Within r2SCAN+rVV10, a surface N atom (bonded to H and 3 Ta; level with the surface's top heavy atom; one of 12 alike) of θ-TaN(0001), with a full layer of NH in the places of the next N (remark: an idealized termination) is found to have a d_N-H of 1.01 angstrom and a d_N-Ta of 2.09 angstrom.
gaseous Ga(acnac) (acnac: 4-methylamino-3-penten-2-onato) was studied in PBE0-D3(BJ), where its coordination bond length Ga-N, central atom to ligand equals 2.095 angstrom, its coordination bond length Ga-O, central atom to ligand equals 1.982 angstrom, its partial charge on the central Ga from IAO population analysis equals 0.32 e and its net Bader charge on the Ga center equals 0.67 e.
Within HISS, an Ir dopant on a Hf site in monoclinic hafnium dioxide (spin state with total moment 1 μB for defect charge 0 and 0 μB for defect charge -1) (remark: the host also self-traps holes; such values missed their lab check) is found to have a vertical PL energy, valence band hole captured by the defect at q = -1 of 2.19 eV and a Franck-Condon photoionization energy for hole release from charge 0 of 4.03 eV.
As on Al's site in wurtzite AlN [P63mc] (in its lowest form at each charge) was studied in DD-r2SCAN (remark: not checked against measurements), where its Ω_rel for q = -2 with E_F at the valence-band maximum equals 14.2 Å3, its relaxation volume ΔV_rel of the -2 charge state, Fermi energy at the conduction band edge equals 0.2 Å3, its dE_f/dε_∥ ((001) biaxial strain, tension positive, charge state -2, E_F = E_VBM) equals -398 meV/%, its strain derivative of the defect formation energy for uniaxial stress along [100] (tensile strain positive), charge state -2, E_F at the VBM, minimum over defect orientations equals -163 meV/% and its strain coefficient of the formation energy (tension positive) for uniaxial loading along [100] with free lateral relaxation, most positive over orientations, charge -2, Fermi level at E_V equals -98 meV/%.
SiO2 [P3121] (α-quartz structure, in compression along [2-1-10], other stresses relaxed) was studied in GGA-PBEsol (remark: not checked against measurements), where its compressive σ_ideal (Cauchy stress, first peak) equals 11.2 GPa and its compressive strain (L_0 − L)/L_0 at the stress peak equals 17.1 %.
the surface reaction AlH₃Cl(ads) + IrCl₂(ads) → AlH₂Cl(ads) + IrHCl₂(ads) on Ir(111) was studied in harmonic transition-state theory on RPBE//rev-vdW-DF2 (remark: a bond is so stretched that an adsorbate may be little more than its pieces; the barrier may be far too high, as the path may not begin at the reactant's lowest pose; only an estimate, as no saddle converged), where its base-10 logarithm of the per-site forward rate constant in s⁻¹ at 200 °C and unit coverages equals 6.5, its base-10 logarithm of the per-site forward rate constant in s⁻¹ at 300 °C and unit coverages equals 7.6, its base-10 logarithm of the per-site forward rate constant in s⁻¹ at 400 °C and unit coverages equals 8.3 and its log10 of the site-normalized backward rate constant in s⁻¹ at unit coverages, 300 °C equals 7.2.
gaseous IrMeCl (name: chloro(methyl)iridium) was studied in ωB97M-V without VV10//ωB97X-D3(BJ) (remark: not checked against measurements; a ground state's spin is unsure), where its mean static electronic polarizability volume α′ equals 10.5 Å3.
the gas-phase dissociative electron attachment e⁻ + triaz → (CH3)2CHNN⁻ (as loosely held pieces) + NiPr (parent molecule: the neutral radical of the 1,3-diisopropyltriazenido ligand) was studied in r2SCAN-D4//ωB97X-D3(BJ) (remark: not checked against measurements), where its minimum energy thermochemically required for the reaction at 0 K equals 1.23 eV.
An O atom (bonded to 1 In and 2 Ga; 3.57 Å from the defect) at an O vacancy holding one H (charge +1; as H on metal; the missing O was bonded to 1 In and 2 Ga; nearest metals Ga at 1.5 Å, Ga at 2.0 Å, In at 2.5 Å, In at 3.2 Å and Ga at 3.6 Å) in amorphous InGaZnO₄ cooled from the melt at 3 K/ps was studied in r²SCAN (remark: such values missed their lab check; a learned potential made the glass; includes a lasting rearrangement of the glass), where its NQCC C_Q for ¹⁷O equals 4.83 MHz and its quadrupole asymmetry parameter η equals 0.41.
Within LDA, polar Pca2₁ Hf₀.₅Zr₀.₅O₂ with cation-site fractions of 12.5% Y and 12.5% Ta (unstressed, disorder represented by a single Hf₁₂Zr₁₂Y₄Ta₄O₆₄ quasirandom cell) is found to have a ⟨ε^S⟩, static relative permittivity of 23.7, a static k value along the long a-axis at fixed strain of 21.0, a κ along b (static, fixed strain) of 26.2 and a low-frequency dielectric constant along [001], the polar axis, at constant strain of 24.0.
Within rev-vdW-DF2, SiH₃SiH₂(ads) on CoSi(100) with Co/Si termination is found to have a q_Bader(ads) of 0.06 e, an adsorption-induced work function change at a coverage of one adsorbate per 1.17 nm² of 0.06 eV and a highest adsorbate normal-mode frequency (harmonic approximation) of 2104 cm⁻¹.
Within scalar-relativistic r2SCAN, an isolated Ga⁰–Mo⁰ atom pair (lowest-energy electronic state found) is found to have an energy difference ΔE between the second-lowest and lowest electronic configurations found at a separation of 1 Å of 0.84 eV, an energy difference ΔE between the second-lowest and lowest electronic configurations found at a separation of 1.2 Å of 0.34 eV, an energy difference ΔE between the second-lowest and lowest electronic configurations found at a separation of 1.3 Å of 0.44 eV, an energy difference ΔE between the second-lowest and lowest electronic configurations found at a separation of 1.8 Å of 0.25 eV, an energy difference ΔE between the second-lowest and lowest electronic configurations found at a separation of 2 Å of 0.45 eV and an energy difference ΔE between the second-lowest and lowest electronic configurations found at a separation of 2.2 Å of 0.39 eV.
O-deficient site (V_O) with added N close to the a-HfO₂/a-InGa₃Zn₂O₈ interface (within non-crystalline HfO₂, 2.0 Å from interface no. 1) was studied in HSE (remark: one site in one model; shallow levels aren't counted; includes a wider rearrangement of the stack), where its thermodynamically stable charge state with E_F at the valence band maximum of amorphous InGa₃Zn₂O₈ equals 4 e and its stable charge state at the CBM of amorphous InGa₃Zn₂O₈ equals -1 e.
Within transition-state theory on optB88-vdW//r2SCAN+rVV10, the reaction O-H* + MoCl5 → O-MoCl4* + HCl at a full inhibitor layer of CF3C2H4SH (bound by CF3C2H4SH + OH* → C3H4SF3* + H2O; 2.7 per nm²), less one molecule per cell, on a-Al₂O₃ slab with 7.2 surface OH per nm² (1.11 nm² slab cell, gas phase at 10 Pa) (remark: not checked against measurements; an unconfirmed saddle; one patch of a glass that a learned potential made; the slab has a lower form; with estimated vibrations) is found to have a log k (base 10, k in s⁻¹) for the surface reaction from the adsorbed state at 400 °C of 1.5.
Sr₂Pd₂Al [Fdd2] (r2SCAN cell and atomic positions, with b > a > c) was studied in r2SCAN + Boltzmann transport with a constant relaxation time (remark: this method missed its lab check on Hall coefficients for a constant mean free path; the mean Hall coefficient's sign depends on the scattering that is assumed), where its ordinary low-field Hall coefficient R_H for B ∥ a at 295 K (negative for electrons) equals -7.31 ×10⁻¹⁰ m³/C, its ordinary low-field Hall coefficient R_H for B ∥ b at 295 K (negative for electrons) equals -2.96 ×10⁻¹⁰ m³/C, its ordinary weak-field Hall coefficient at 295 K with the field along the c axis (negative for electron-like carriers) equals -12.8 ×10⁻¹⁰ m³/C and its 295 K ordinary Hall coeff. (low field, avg. over directions, − for electrons, + for holes) equals -7.71 ×10⁻¹⁰ m³/C.
P on Si's site in HfSiO4 [I41/amd] (net spin 1 μB at charge 0 and 0 μB at charge -1) was studied in HISS + one-dimensional multiphonon theory with HSE06 coupling (remark: one charge is never the lowest (negative U); it has rearranged away from the named sites; one vibration describes it poorly; other routes probably dominate; depends on where the coupling is taken; such values missed their lab check badly, and real capture can be far faster), where its direct multiphonon hole capture cross-section at room temperature, charge state -1 equals 1.4e-23 cm².
TiCl₄ on a fluorinated rutile TiO₂(110) slab with 5.2 terminal and 5.2 bridging F per square nanometre (molecular adsorption, coverage 0.87 nm⁻²) was studied in rev-vdW-DF2//r2SCAN+rVV10 (remark: not checked against measurements; depends on the slab's thickness; the surface is metastable, as it has a lower form), where its adsorption energy E_ads (negative = exothermic) equals -0.27 eV.
the reaction Ti(CH3C(CH3)O)* → Ti* + CH3C(CH3)O* on Si-terminated C49-TiSi2(021) (axes a < c < b) was studied in rev-vdW-DF2 (remark: the saddle has no imaginary mode on a rigid slab), where its Ti–O distance in the transition state, breaking bond equals 3.27 angstrom, its Bader charge on the adsorbate in the transition state (net) equals -0.30 e and its ZPE correction to E_a,fwd equals -0.01 eV.
Within CCSD(T)//ωB97X-D3(BJ), the gas-phase dissociative ionization e⁻ + AlH(OtBu) → AlH⁺ + OtBu + 2 e⁻ (remark: not checked against measurements) is found to have a minimum energy thermochemically required for the reaction at 0 K of 11.82 eV.
A Ca dopant on a Ge site in zinc blende GeSi was studied in DD-RSH-CAM (remark: not converged with the cell's size; a charge may not be stable; unreliable, as a larger cell changes the relaxation energy greatly), where its average phonon energy ⟨ħω⟩ for hole trapping at a defect of charge -2 equals 23 meV.
An Er dopant on a Mg site in magnesium monoxide (charge state +1) was studied in PBEsol (partly with r2SCAN force constants) + T-matrix (remark: not checked against measurements; the defect's scattering is probably a little low; a weak resonance can come from the cell's size), where its resonant frequency of phonon–defect scattering equals 3.7 THz.
interstitial H in amorphous In-Ga-Zn oxide (In:Ga:Zn = 3:2:1) was studied in HSE (remark: a learned potential made the glass; probably too shallow; leaves out levels buried in the valence band), where its σ_sites of the occupied KS H level, charge -1 equals 0.19 eV.
Within scalar-relativistic CCSD(T), an isolated pair of neutral Na and Te atoms (lowest electronic state found, spin-unrestricted) (remark: unlike r2SCAN's) is found to have a N↑ − N↓ at 0.3 Å separation of 1.
Within HSE, LuNiAl4 [Cmcm] (r2SCAN structure, axes a < c < b) is found to have a mean Fermi velocity v_F of 7.78 ×10⁵ m/s.